{"formula": "Hf3 O1", "sg": "P6322", "xc": "r2SCAN+D3(BJ)", "remark": "doubtful: it includes the strain energy of another functional's geometry", "E_form [eV atom⁻¹]": -1.48}
{"formula": "ordered Ba0.5Sr1.5VO4", "sg": "Amm2", "xc": "DFT (r2SCAN)", "cell volume per atom [A^3/atom]": 13.6}
{"formula": "Cd1 Mg4 O6 Zn1", "sg": "Cm", "case": "neutral vacant O site (next to 1 Cd and 3 Mg), 36-atom cell, from the pure elements", "xc": "DFT (PBEsol)", "formation energy E_f [eV]": 4.48}
{"formula": "Co2AgAl3", "sg": "P4/mmm", "case": "(110) surface, 10.0 Å film", "xc": "DFT (r2SCAN)", "electron work function [eV]": 4.79}
{"formula": "In4Ga2PAs5", "sg": "C2", "case": "neutral P-on-In antisite (next to 3 As and 1 P), 36-atom cell, from the pure elements", "xc": "DFT-LDA", "remark": "doubtful: it includes the strain energy of another functional's geometry", "formation energy E_f [eV]": 2.09}
{"formula": "ZrSiO4", "sg": "I41/amd", "case": "Ga substituting for Si, 1 in 6", "xc": "PET-OMat-S (machine-learned potential)", "energy of substitution [eV]": 5.26}
{"formula": "As1 Hg1 P1", "sg": "P3m1", "xc": "DFT (r2SCAN)", "remark": "doubtful: it includes the strain energy of another functional's geometry", "E_form [eV atom⁻¹]": 0.07}
{"formula": "D022 TaAl3", "sg": "I4/mmm", "xc": "optPBE-vdW", "N(E) within ~0.4 eV of EF [states/eV per atom]": 0.197}
{"formula": "Ga1 N1 Sr1", "sg": "P4/nmm", "xc": "HSEsol", "calculated bandgap energy [eV]": 0.00}
{"formula": "inverse perovskite Sr3SnO", "xc": "rev-vdW-DF2", "calculated HOMO-LUMO gap [eV]": 0.000}
{"formula": "ordered In0.25Ga0.75S", "sg": "Cm", "xc": "r2SCAN+D3(BJ)", "cell volume per atom [A^3/atom]": 22.7}
{"formula": "Zr4VCN4", "sg": "I4mm", "xc": "DFT (r2SCAN)", "net magnetic moment μ [μB per atom]": 0.22}